Simulation summary

One impact of a neutral 25 eV F atom on Si(100)-(2×1) with Cl-saturated dimers (1 Cl on each dimer Si) (vertical incidence, aimed 0.1 Å from the highest Si, line passing 0.75 Å from an Cl at z = +1.9 Å and 0.10 Å from an Si at z = 0 (z up from the top), slab 0 K) was studied in r2SCAN+rVV10 on r2SCAN geometries (remark: not checked against measurements; one trajectory, not a mean), where its irreversible energy change: relaxed slab with the F and all ejecta at rest, over the untouched slab and the free projectile equals 1.21 eV.